Q: What does PBE+D3(BJ) give for NbSSe in R3m ((0001) biaxial strain, ε = +0.8%)?
A: The N(E) within ~0.2 eV of EF is 0.911 states/eV per atom, the Fermi-surface average of vF is 2.260 10⁵ m/s, the strain energy Es is 1.576 meV/atom and the average of the two in-plane principal stresses (tension taken as positive) is 1.713 GPa.